- a-SiO2 (4.1 OH/nm²), reaction O-H* + O-InCl2* → (O)2InCl* + HCl (later ligand exchange; following O-H* + InCl3 → O-InCl2* + HCl; the grafted In is bonded to one O and one OH of the surface), 1.45 nm² cell: rev-vdW-DF2//r2SCAN+rVV10 (remark: not checked against measurements; may be largely strain; one patch of a glass that a learned potential made) energy of reaction including desorption of the gaseous product 1.57 eV, energy of reaction to the adsorbed products, without desorption 1.31 eV, ΔE_des (gaseous product) 0.26 eV
- surface-hydroxylated m-HfO2(001) (7.6 OH_br/nm²), C atom (in C11H24HfN3; bonded to 3 H and N; C-N 1.46 Å; one of 4 alike) of reacted HfCp(NMe2)3 (turned into C11H24HfN3 (with H from the slab, on Hf and O)), coverage 0.95 per nm²: HSE06 ΔSCF on r2SCAN+rVV10 geometries (remark: not checked against measurements; other products may be lower) C 1s core-level shift relative to C bonded to 3 H and one N in gas-phase CpHf(NMe2)3 0.30 eV